| formula | case | method | remark | result |
|---|---|---|---|---|
| aqueous reaction Si(NH$_{2}$)$_{2}$NH(SiH$_{2}$NH)$_{3}$ (ring cluster model of silicon nitride) + HF$_{2}$⁻ with Si–N cleavage at Si(NH$_{2}$)$_{2}$-NH | 3 additional explicit water molecules, 1 M etchant, associative mechanism | r2SCAN-D4/SMD//B3LYP-D4 | this method missed its lab check | relative Gibbs energy of the pre-reactive complex (25 °C, separated reactants as zero) 10.4 kJ/mol; relative Gibbs energy of TS1 (Si-F formation, 25 °C, separated reactants taken as zero) 35.7 kJ/mol; free energy of intermediate 1 (adduct) at 25 °C with respect to the separated reactants -29.7 kJ/mol; Gibbs energy ΔG at 25 °C of transition state 2 (2 hydrogen transfers) referenced to infinitely separated reactants 23.7 kJ/mol; ΔG of the second intermediate vs. separated reactants (adduct, 25 °C) 16.8 kJ/mol; TS3 free energy vs. free reactants (Si-N bond rupture, 25 °C) 22.6 kJ/mol |
| Si–O scission in Si(OH)$_{3}$-OH by H$_{3}$PO$_{4}$(aq) | 2 additional explicit water molecules, 1 M etchant, associative mechanism | PBE0-D3(BJ)/SMD//B3LYP-D4 | this method missed its lab check | relative Gibbs energy of the pre-reactive complex (25 °C, separated reactants as zero) 8.5 kJ/mol; relative Gibbs energy of TS1 (Si-O formation, 25 °C, separated reactants taken as zero) 43.3 kJ/mol; free energy of intermediate 1 (adduct) at 25 °C with respect to the separated reactants 39.1 kJ/mol; G$_{rel}$ of the 2nd TS (H transfer, 25 °C, reference: reactants at infinite separation) 50.3 kJ/mol; ΔG of the second intermediate vs. separated reactants (adduct, 25 °C) 40.7 kJ/mol; TS3 free energy vs. free reactants (Si-O bond rupture, 25 °C) 42.6 kJ/mol |
| the aqueous cleavage of the Si-N bond of Si(NH2)2(OH)-NHSiH3 (a cluster model of silicon nitride) by HF2⁻ | 1 further explicit water, etchant at 1 mol/L, associative path | DLPNO-CCSD(T)/CBS//B3LYP-D4 plus ωB97M-V/SMD solvation | this method missed its lab check; with so few waters the separated reactants lie too high, so the etchant seems too reactive | relative Gibbs energy of the pre-reactive complex (25 °C, separated reactants as zero) 17.2 kJ/mol; relative Gibbs energy of TS1 (Si-F formation, 25 °C, separated reactants taken as zero) 59.6 kJ/mol; free energy of intermediate 1 (adduct) at 25 °C with respect to the separated reactants -15.5 kJ/mol; G$_{rel}$ of the 2nd TS (H transfer, 25 °C, reference: reactants at infinite separation) 56.6 kJ/mol; ΔG of the second intermediate vs. separated reactants (adduct, 25 °C) 53.5 kJ/mol; Gibbs energy ΔG of transition state 3 (hydrogen transfer step) with respect to infinitely separated reactants at 25 °C 55.6 kJ/mol |
| the aqueous cleavage of the Si-O bond of Si(CH2OH)(OH)2-OSiH3 (a cluster model of a low-k film or a silane's monolayer) by HF2⁻ | 3 further explicit waters, etchant at 1 mol/L, associative path | LC-ωPBE-D3(BJ)/SMD//B3LYP-D4 | this method missed its lab check | relative Gibbs energy of the pre-reactive complex (25 °C, separated reactants as zero) 15.8 kJ/mol; relative Gibbs energy of TS1 (Si-F formation, 25 °C, separated reactants taken as zero) 47.1 kJ/mol; relative Gibbs energy of the intermediate adduct (25 °C, separated reactants taken as zero) 33.2 kJ/mol; free energy of the second transition state (Si–O bond breaking and hydrogen transfer) with respect to the isolated reactants at 25 °C 48.9 kJ/mol; free energy of the product complex with respect to the isolated reactants at 25 °C 22.7 kJ/mol |
| the aqueous cleavage of the In-O bond of In(OH)2(H2O)-OIn(OH)2(H2O) (a cluster model of In2O3) by water | 3 further explicit waters, in pure water, hydrolysis | r2SCAN-D4/SMD//B3LYP-D4 | this method missed its lab check; includes the metal's uptake of water; the metal may hold too few waters; forms with a further bridge, which can be much lower, were left out | relative Gibbs energy of the pre-reactive complex (25 °C, separated reactants as zero) -62.6 kJ/mol; G(TS) − ΣG(isolated reactants) for In–O bond cleavage at 25 °C -34.3 kJ/mol; free energy of the product complex with respect to the isolated reactants at 25 °C -39.7 kJ/mol |
| TaO(OH)$_{2}$–OTaO(OH)$_{2}$ + H2O (aqueous Ta–O cleavage, Ta$_{2}$O$_{5}$ cluster model) | hydrolysis in pure H₂O, 4 explicit waters in addition to the reactants | ωB97M-V/C-PCM//B3LYP-D4 | this method missed its lab check; includes the metal's uptake of water; the metal may hold too few waters; forms with a further bridge, which can be much lower, were left out | relative Gibbs energy of the pre-reactive complex (25 °C, separated reactants as zero) -158.9 kJ/mol; G(TS) − ΣG(isolated reactants) for Ta–O bond cleavage at 25 °C -74.9 kJ/mol; free energy of the product complex with respect to the isolated reactants at 25 °C -107.1 kJ/mol |
| aqueous oxidation of the Si-H bond of Si(OSiH3)(SiH3)2-H (a cluster model of silicon's native oxide) by peracetic acid with HF | 3 additional explicit water molecules, 1 M preassociated etchant, stepwise oxidation | r2SCAN-D4/SMD//B3LYP-D4 | this method missed its lab check | relative Gibbs energy of the pre-reactive complex (25 °C, separated reactants as zero) 28.7 kJ/mol; Gibbs free energy of the first transition state (Si-O bond formation and 3 H transfers) relative to the separated reactants at 25 °C 68.3 kJ/mol; relative Gibbs energy of the intermediate adduct (25 °C, separated reactants taken as zero) 62.4 kJ/mol; relative Gibbs free energy of transition state 2 vs. separated reactants, H–O bond forming, Si–H and O–O bonds breaking and 3 H transfers, at 25 °C 66.2 kJ/mol; free energy of the product complex with respect to the isolated reactants at 25 °C -416.8 kJ/mol |
| reaction Si(OH)$_{3}$-SiH$_{2}$SiH$_{3}$ + OH⁻ (Si-Si cleavage, aqueous, Si cluster model) | 3 additional explicit water molecules, 1 M etchant, associative mechanism | ωB97M-V/SMD//B3LYP-D4 | this method missed its lab check | relative Gibbs energy of the pre-reactive complex (25 °C, separated reactants as zero) -16.4 kJ/mol; relative Gibbs energy of TS1 (Si-O formation, 25 °C, separated reactants taken as zero) 30.2 kJ/mol; free energy of intermediate 1 (adduct) at 25 °C with respect to the separated reactants 3.2 kJ/mol; free energy of the Si–Si cleavage transition state TS2 at 25 °C relative to the reactants at infinite separation 10.9 kJ/mol; relative Gibbs energy ΔG of INT2 (bond cleaved, incoming group bound to the central atom, 25 °C, separated reactants as zero) -35.5 kJ/mol; Gibbs energy ΔG of transition state 3 (hydrogen transfer step) with respect to infinitely separated reactants at 25 °C -23.6 kJ/mol |
| the aqueous cleavage of the Si-O bond of Si(OH)2-O in the ring Si(OH)2O(SiH2O)4 (a cluster model of SiO2) by H2F3⁻ | 3 further explicit waters, etchant at 1 mol/L, associative path | ωB97M-V/SMD//B3LYP-D4 | this method missed its lab check | relative Gibbs energy of the pre-reactive complex (25 °C, separated reactants as zero) 6.3 kJ/mol; free energy of TS1 (Si–F formation with H transfer) relative to the isolated reactants at 25 °C 35.8 kJ/mol; relative Gibbs energy of the intermediate adduct (25 °C, separated reactants taken as zero) 20.9 kJ/mol; Gibbs energy change from the separated reactants to transition state 2 (Si–O bond scission accompanied by 2 hydrogen transfers) at 25 °C 36.4 kJ/mol; free energy of the product complex with respect to the isolated reactants at 25 °C -1.1 kJ/mol |
| the aqueous cleavage of the Si-O bond of Si(OH)3-OB(OH)3⁻ (a cluster model of borosilicate glass) by H3PO4 with H3O⁺ | 3 further explicit waters, etchant at 1 mol/L, its parts already together, associative path | PBE0-D3(BJ)/SMD//B3LYP-D4 | this method missed its lab check | relative Gibbs energy of the pre-reactive complex (25 °C, separated reactants as zero) -46.6 kJ/mol; relative Gibbs energy of TS1 (Si-O formation, 25 °C, separated reactants taken as zero) 15.1 kJ/mol; free energy of intermediate 1 (adduct) at 25 °C with respect to the separated reactants 5.5 kJ/mol; G$_{rel}$ of the 2nd TS (H transfer, 25 °C, reference: reactants at infinite separation) 11.1 kJ/mol; ΔG of the second intermediate vs. separated reactants (adduct, 25 °C) 9.5 kJ/mol; TS3 free energy vs. free reactants (Si-O bond rupture, 25 °C) 11.9 kJ/mol |
| Ge–H oxidation in Ge(GeH$_{3}$)(SiH$_{3}$)$_{2}$–H (SiGe cluster model) by H$_{2}$O$_{2}$(aq) | etchant conc. 1 M, single-step oxidation, 3 added explicit H₂O | ωB97M-V/C-PCM//B3LYP-D4 | this method missed its lab check | relative Gibbs energy of the pre-reactive complex (25 °C, separated reactants as zero) 40.5 kJ/mol; free energy of the product complex with respect to the isolated reactants at 25 °C -321.3 kJ/mol |
| the aqueous cleavage of the Si-N bond of SiF3-NHSi(OH)3 (a cluster model of silicon nitride) by H3PO4 | 3 further explicit waters, etchant at 1 mol/L, associative path | ωB97M-V/SMD//B3LYP-D4 | this method missed its lab check | relative Gibbs energy of the pre-reactive complex (25 °C, separated reactants as zero) 21.3 kJ/mol; free energy of intermediate 1 (adduct) at 25 °C with respect to the separated reactants 2.0 kJ/mol; G$_{rel}$ of the 2nd TS (H transfer, 25 °C, reference: reactants at infinite separation) 32.6 kJ/mol; ΔG of the second intermediate vs. separated reactants (adduct, 25 °C) -13.9 kJ/mol; free-energy change at 25 °C on going from the isolated reactants to the third transition state (formation of the Si-O bond) 6.3 kJ/mol; G(INT3, adduct) − G(separated reactants) at 25 °C -29.8 kJ/mol |
| aqueous-phase Si–O bond breaking by HF$_{2}$⁻ in the Si(OH)$_{3}$-OC(O)CH$_{3}$ cluster modelling deposited SiO$_{2}$ | 3 additional explicit water molecules, 1 M etchant, associative mechanism | LC-ωPBE-D3(BJ)/SMD//B3LYP-D4 | this method missed its lab check | relative Gibbs energy of the pre-reactive complex (25 °C, separated reactants as zero) 12.6 kJ/mol; free energy of TS1 (Si–F formation with H transfer) relative to the isolated reactants at 25 °C 35.2 kJ/mol; relative Gibbs energy of the intermediate adduct (25 °C, separated reactants taken as zero) 3.9 kJ/mol; free energy of the second transition state (Si–O bond breaking and hydrogen transfer) with respect to the isolated reactants at 25 °C 15.9 kJ/mol; free energy of the product complex with respect to the isolated reactants at 25 °C -13.4 kJ/mol |
| breaking of the silicon–oxygen bond of Si(OSiH$_{3}$)(OH)F-OSiH$_{3}$, a cluster mimicking SiO$_{2}$, by the F⁻ anion with the NH$_{4}$⁺ cation in water | 3 additional explicit water molecules, 1 M preassociated etchant, associative pathway | PBE0-D3(BJ)/SMD//B3LYP-D4 | this method missed its lab check | relative Gibbs energy of the pre-reactive complex (25 °C, separated reactants as zero) 12.2 kJ/mol; free energy of intermediate 1 (adduct) at 25 °C with respect to the separated reactants 7.7 kJ/mol; ΔG of the second intermediate vs. separated reactants (adduct, 25 °C) 66.8 kJ/mol; TS3 free energy vs. free reactants (Si-O bond rupture, 25 °C) 68.9 kJ/mol; free energy of the product complex with respect to the isolated reactants at 25 °C 16.2 kJ/mol |
| the aqueous cleavage of the Si-O bond of Si(OSiH3)(OH)F-OSiH3 (a cluster model of SiO2) by H2F3⁻ | 3 further explicit waters, etchant at 1 mol/L, associative path | ωB97M-V/C-PCM//B3LYP-D4 | this method missed its lab check | relative Gibbs energy of the pre-reactive complex (25 °C, separated reactants as zero) 21.8 kJ/mol; relative Gibbs energy of TS1 (Si-F formation, 25 °C, separated reactants taken as zero) 39.5 kJ/mol; free energy of intermediate 1 (adduct) at 25 °C with respect to the separated reactants 25.5 kJ/mol; ΔG of the second intermediate vs. separated reactants (adduct, 25 °C) 38.9 kJ/mol; TS3 free energy vs. free reactants (Si-O bond rupture, 25 °C) 40.1 kJ/mol; free energy of the product complex with respect to the isolated reactants at 25 °C 6.2 kJ/mol |
| the aqueous cleavage of the Si-Ge bond of SiH2-Ge on an edge of a ten-atom cage cut from silicon and capped with H, as on a (100) face, with Si elsewhere (a cluster model of SiGe) by HF2⁻ | 3 further explicit waters, etchant at 1 mol/L, associative path | r2SCAN-D4/SMD//B3LYP-D4 | this method missed its lab check | relative Gibbs energy of the pre-reactive complex (25 °C, separated reactants as zero) 26.9 kJ/mol; relative Gibbs energy of TS1 (Si-F formation, 25 °C, separated reactants taken as zero) 57.6 kJ/mol; free energy of intermediate 1 (adduct) at 25 °C with respect to the separated reactants 45.2 kJ/mol; relative Gibbs energy ΔG of INT2 (bond cleaved, incoming group bound to the central atom, 25 °C, separated reactants as zero) 57.5 kJ/mol; Gibbs energy ΔG of transition state 3 (hydrogen transfer step) with respect to infinitely separated reactants at 25 °C 56.0 kJ/mol; free energy of the product complex with respect to the isolated reactants at 25 °C -23.1 kJ/mol |
| aqueous cleavage of the Si-As bond of SiH2(OH)-AsH2 (a cluster model of arsenic-doped silicon) by water (helped by H3PO4) | direct reaction in 1 M etchant without forming an adduct, 3 extra explicit solvent waters | PBE0-D3(BJ)/SMD//B3LYP-D4 | this method missed its lab check | relative Gibbs energy of the pre-reactive complex (25 °C, separated reactants as zero) 12.9 kJ/mol; free energy of TS1 (H transfer) relative to isolated reactants at 25 °C 66.6 kJ/mol; ΔG of the pre-cleavage intermediate measured from the separated reactants at 25 °C 64.7 kJ/mol; Gibbs energy of the second transition state relative to the separated reactants (Si-O forms, Si-As breaks and H transfer, 25 °C) 69.0 kJ/mol; free energy of the product complex with respect to the isolated reactants at 25 °C -38.4 kJ/mol |
| aqueous cleavage of the Si-N bond of Si(SiH3)2(NH2)-NHSiH3 (a cluster model of silicon-rich nitride) by water | in neat water with 3 additional explicit waters, associative route | LC-ωPBE-D3(BJ)/SMD//B3LYP-D4 | this method missed its lab check | relative Gibbs energy of the pre-reactive complex (25 °C, separated reactants as zero) 14.5 kJ/mol; free energy of TS1 (Si–O formation with H transfer) relative to the isolated reactants at 25 °C 72.5 kJ/mol; free energy of intermediate 1 (adduct) at 25 °C with respect to the separated reactants 5.3 kJ/mol; Gibbs energy ΔG at 25 °C of transition state 2 (2 hydrogen transfers) referenced to infinitely separated reactants 70.7 kJ/mol; ΔG of the second intermediate vs. separated reactants (adduct, 25 °C) 34.9 kJ/mol; free energy of the third transition state (Si-N bond breaking with hydrogen transfer) with respect to the isolated reactants at 25 °C 53.2 kJ/mol |
| SiH(GeH$_{3}$)$_{2}$-H + ClO⁻ reaction (Si-H oxidation in water, cluster model of SiGe) | multistep oxidation in 1 M etchant with 3 extra explicit solvent waters | PBE0-D3(BJ)/SMD//B3LYP-D4 | this method missed its lab check | relative Gibbs energy of the pre-reactive complex (25 °C, separated reactants as zero) 32.3 kJ/mol; relative Gibbs energy of TS1 (Si-O formation, 25 °C, separated reactants taken as zero) 49.6 kJ/mol; relative Gibbs energy of the intermediate adduct (25 °C, separated reactants taken as zero) 42.1 kJ/mol; Gibbs energy of the second transition state relative to the separated reactants, H–O forms, Si–H breaks and O–Cl breaks, 25 °C 78.1 kJ/mol; free energy of the product complex with respect to the isolated reactants at 25 °C -362.3 kJ/mol |
| hydrolytic Ge–N bond scission by H2O in aqueous solution (oxidised germanium nitride surface modelled as a GeF$_{3}$-NHGe(OH)$_{3}$ cluster) | in neat water with 3 additional explicit waters, associative route | ωB97M-V/C-PCM//B3LYP-D4 | this method missed its lab check | relative Gibbs energy of the pre-reactive complex (25 °C, separated reactants as zero) 22.0 kJ/mol; free energy of intermediate 1 (adduct) at 25 °C with respect to the separated reactants -12.1 kJ/mol; ΔG of the second intermediate vs. separated reactants (adduct, 25 °C) -19.7 kJ/mol; Gibbs energy ΔG of transition state 3 (hydrogen transfer step) with respect to infinitely separated reactants at 25 °C -7.1 kJ/mol; G(INT3, adduct) − G(separated reactants) at 25 °C -25.3 kJ/mol; ΔG (separated reactants → TS4, Ge–O bond forms, T = 25 °C) -15.7 kJ/mol |
| aqueous Ge-Se scission with H$_{3}$PO$_{4}$ as the etching species (GeH$_{2}$(OH)-SeGeH$_{3}$ cluster for GeSe) | direct reaction in 1 M etchant without forming an adduct, 3 extra explicit solvent waters | ωB97M-V/C-PCM//B3LYP-D4 | this method missed its lab check | relative Gibbs energy of the pre-reactive complex (25 °C, separated reactants as zero) 19.8 kJ/mol; free energy of the product complex with respect to the isolated reactants at 25 °C 42.2 kJ/mol |
| the aqueous cleavage of the Si-N bond of Si(CH3)(OH)2-NHSiH3 (a cluster model of SiCN) by H2F3⁻ | 3 further explicit waters, etchant at 1 mol/L, associative path | LC-ωPBE-D3(BJ)/SMD//B3LYP-D4 | this method missed its lab check | relative Gibbs energy of the pre-reactive complex (25 °C, separated reactants as zero) 19.7 kJ/mol; relative Gibbs energy of TS1 (Si-F formation, 25 °C, separated reactants taken as zero) 59.1 kJ/mol; relative Gibbs energy of the intermediate adduct (25 °C, separated reactants taken as zero) 10.3 kJ/mol; free energy of the product complex with respect to the isolated reactants at 25 °C -23.4 kJ/mol |
| aqueous cleavage of the Hf-O bond in Hf(OH)$_{3}$-OZr(OH)$_{3}$ (cluster model of doped or mixed HfO$_{2}$) by HF with H$_{3}$O⁺ | 3 more waters included explicitly, 1 mol dm⁻³ etchant with its components already associated, metal first takes up the new ligand | ωB97M-V/SMD//B3LYP-D4 | this method missed its lab check; includes the metal's uptake of water; the metal may hold too few waters; forms with a further bridge, which can be much lower, were left out | relative Gibbs energy of the pre-reactive complex (25 °C, separated reactants as zero) -159.0 kJ/mol; Gibbs energy ΔG at 25 °C of transition state 2 (2 hydrogen transfers) referenced to infinitely separated reactants -147.0 kJ/mol; TS3 free energy vs. free reactants (Hf-O bond rupture, 25 °C) -141.1 kJ/mol |
| the aqueous cleavage of the Si-Si bond of SiF2-Si on an edge of a ten-atom cage cut from silicon and capped with H, as on a (100) face (a cluster model of silicon) by water (helped by NH3) | 3 further explicit waters, etchant at 1 mol/L, associative path | ωB97M-V/C-PCM//B3LYP-D4 | this method missed its lab check | relative Gibbs energy of the pre-reactive complex (25 °C, separated reactants as zero) 32.3 kJ/mol; relative Gibbs energy of TS1 (Si-O formation, 25 °C, separated reactants taken as zero) 33.9 kJ/mol; free energy of intermediate 1 (adduct) at 25 °C with respect to the separated reactants 19.3 kJ/mol; G$_{rel}$ of the 2nd TS (H transfer, 25 °C, reference: reactants at infinite separation) 22.7 kJ/mol; ΔG of the second intermediate vs. separated reactants (adduct, 25 °C) -12.7 kJ/mol; free energy of the third TS referenced to infinitely separated reactants (Si–Si breaks) at 25 °C 10.4 kJ/mol |
| aqueous In-N scission with H$_{3}$PO$_{4}$ as the etching species (InCl$_{2}$(H$_{2}$O)-NHIn(OH)$_{2}$(H$_{2}$O) cluster for InN) | 3 added explicit waters, c(etchant) = 1 mol/L, via initial addition of the new group to the metal | ωB97M-V/C-PCM//B3LYP-D4 | this method missed its lab check; includes the metal's uptake of water; the metal may hold too few waters; forms with a further bridge, which can be much lower, were left out | relative Gibbs energy of the pre-reactive complex (25 °C, separated reactants as zero) -64.3 kJ/mol; relative Gibbs energy of TS1 (In-O formation, 25 °C, separated reactants taken as zero) -61.3 kJ/mol; Gibbs free energy at 25 °C of intermediate Int1 (after the metal binds a new ligand other than water, before bond cleavage) referenced to the infinitely separated reactants -98.0 kJ/mol; free energy of the second transition state (formation of the In–O bond) relative to the isolated reactants at 25 °C -91.4 kJ/mol; ΔG of the second intermediate vs. separated reactants (bond intact, new ligand other than H2O on the metal, 25 °C) -88.3 kJ/mol; Gibbs energy of the third transition state relative to the separated reactants (In-N breaks, In-O breaks and H transfer, 25 °C) -30.8 kJ/mol |
| oxidation of the Si-Si bond in the SiH(OSiH$_{3}$)(SiH$_{3}$)-SiH$_{3}$ cluster (a model for the native oxide of silicon) by H$_{2}$O$_{2}$ in the presence of HF in aqueous medium | 3 additional explicit water molecules, 1 M preassociated etchant, stepwise oxidation | ωB97M-V/SMD//B3LYP-D4 | this method missed its lab check | relative Gibbs energy of the pre-reactive complex (25 °C, separated reactants as zero) 27.9 kJ/mol; relative Gibbs energy of the intermediate adduct (25 °C, separated reactants taken as zero) 74.6 kJ/mol; Gibbs free energy change from the free reactants to the second transition state (Si–O bond forms as the Si–Si and O–O bonds break, with 2 hydrogen transfers) at 25 °C 107.4 kJ/mol; free energy of the product complex with respect to the isolated reactants at 25 °C -504.0 kJ/mol |
| aqueous cleavage of the Si-O bond of Si(CH$_{2}$CH$_{2}$CF$_{3}$)(OH)$_{2}$-OSiH$_{3}$ (a cluster model of a low-k film or a silane's monolayer) by HF$_{2}$⁻ | 3 additional explicit water molecules, 1 M etchant, associative mechanism | r2SCAN-D4/SMD//B3LYP-D4 | this method missed its lab check | relative Gibbs energy of the pre-reactive complex (25 °C, separated reactants as zero) 8.5 kJ/mol; relative Gibbs energy of TS1 (Si-F formation, 25 °C, separated reactants taken as zero) 54.6 kJ/mol; relative Gibbs energy of the intermediate adduct (25 °C, separated reactants taken as zero) 42.4 kJ/mol; free energy of the second transition state (Si–O bond breaking and hydrogen transfer) with respect to the isolated reactants at 25 °C 44.0 kJ/mol; free energy of the product complex with respect to the isolated reactants at 25 °C 5.4 kJ/mol |
| aqueous cleavage of the Si-Ge bond of SiH2-Ge on an edge of a ten-atom cage cut from silicon and capped with H, as on a (100) face, with Si elsewhere (a cluster model of SiGe) by F⁻ | 3 additional explicit water molecules, 1 M etchant, associative mechanism | r2SCAN-D4/SMD//B3LYP-D4 | this method missed its lab check | relative Gibbs energy of the pre-reactive complex (25 °C, separated reactants as zero) 29.8 kJ/mol; relative Gibbs energy of TS1 (Si-F formation, 25 °C, separated reactants taken as zero) 51.2 kJ/mol; free energy of intermediate 1 (adduct) at 25 °C with respect to the separated reactants 38.1 kJ/mol; relative Gibbs energy ΔG of INT2 (bond cleaved, incoming group bound to the central atom, 25 °C, separated reactants as zero) 46.8 kJ/mol; ΔG(TS3) vs. separated reactants (Si–O formation, H transfer, 25 °C) 77.6 kJ/mol; free energy of the product complex with respect to the isolated reactants at 25 °C 4.5 kJ/mol |
| combined attack of HF and H$_{3}$O⁺ on a Sn(OH)F$_{2}$-OSn(OH)$_{3}$ cluster representing SnO$_{2}$ with Sn–O bond rupture in aqueous medium | 3 more waters included explicitly, 1 mol dm⁻³ etchant with its components already associated, metal first takes up the new ligand | ωB97M-V/C-PCM//B3LYP-D4 | this method missed its lab check; includes the metal's uptake of water; the metal may hold too few waters; forms with a further bridge, which can be much lower, were left out | relative Gibbs energy of the pre-reactive complex (25 °C, separated reactants as zero) -161.4 kJ/mol; Gibbs free energy of the intermediate (bond intact, new non-water ligand on the metal) relative to the separated reactants at 25 °C -192.9 kJ/mol; G$_{rel}$(TS2) at 25 °C (Sn–O bond rupture, isolated reactants = 0) -132.2 kJ/mol; free energy of the product complex with respect to the isolated reactants at 25 °C -184.2 kJ/mol |
| the aqueous cleavage of the Si-O bond of Si(GeH3)3-OH (a cluster model of SiGe) by HF with H3O⁺ | 3 further explicit waters, etchant at 1 mol/L, its parts already together, associative path | r2SCAN-D4/SMD//B3LYP-D4 | this method missed its lab check | relative Gibbs energy of the pre-reactive complex (25 °C, separated reactants as zero) 20.2 kJ/mol; free energy of TS1 (Si–F formation with H transfer) relative to the isolated reactants at 25 °C 48.2 kJ/mol; relative Gibbs energy of the intermediate adduct (25 °C, separated reactants taken as zero) 45.7 kJ/mol; free energy of the product complex with respect to the isolated reactants at 25 °C 11.6 kJ/mol |
| aqueous cleavage of the Si-P bond of SiH2(OH)-PH2 (a cluster model of phosphorus-doped silicon) by HF2⁻ with NH4⁺ | 3 additional explicit water molecules, 1 M preassociated etchant, associative pathway | LC-ωPBE-D3(BJ)/SMD//B3LYP-D4 | this method missed its lab check | relative Gibbs energy of the pre-reactive complex (25 °C, separated reactants as zero) 22.4 kJ/mol; Gibbs free energy of the first transition state (Si-F bond formation and 2 H transfers) relative to the separated reactants at 25 °C 54.6 kJ/mol; relative Gibbs energy of the intermediate adduct (25 °C, separated reactants taken as zero) 39.1 kJ/mol; Gibbs energy change from the separated reactants to transition state 2 (Si–P bond scission accompanied by 2 hydrogen transfers) at 25 °C 55.2 kJ/mol; free energy of the product complex with respect to the isolated reactants at 25 °C -67.4 kJ/mol |
| the aqueous cleavage of the Si-O bond of Si(OH)3-OH by HF | 4 further explicit waters, etchant at 1 mol/L, associative path | DLPNO-CCSD(T)/CBS//B3LYP-D4 plus ωB97M-V/SMD solvation | this method missed its lab check | relative Gibbs energy of the pre-reactive complex (25 °C, separated reactants as zero) 21.0 kJ/mol; relative Gibbs energy of TS1 (Si-F formation, 25 °C, separated reactants taken as zero) 71.0 kJ/mol; free energy of intermediate 1 (adduct) at 25 °C with respect to the separated reactants 39.6 kJ/mol; ΔG of the second intermediate vs. separated reactants (adduct, 25 °C) 18.3 kJ/mol; TS3 free energy vs. free reactants (Si-O bond rupture, 25 °C) 22.1 kJ/mol; free energy of the product complex with respect to the isolated reactants at 25 °C -5.9 kJ/mol |